{"compound": "Σ29 (730)[001] symmetric tilt grain boundary in fcc Al", "method": "PBEsol + Landauer transport", "remark": "the same calculation in r2SCAN missed its lab check", "Sharvin-corrected specific resistance [fΩ m²]": 0.348, "electron reflection coefficient R (mean) [%]": 34.4, "area-normalized Landauer conductance [×10¹⁵ S/m²]": 0.9868}
{"compound": "Σ25 (430)[001] symmetric tilt grain boundary in bcc W", "method": "PBEsol + Landauer transport", "remark": "the same calculation in r2SCAN missed its lab check", "Sharvin-corrected specific resistance [fΩ m²]": 0.873, "electron reflection coefficient R (mean) [%]": 44.0, "area-normalized Landauer conductance [×10¹⁵ S/m²]": 0.5048}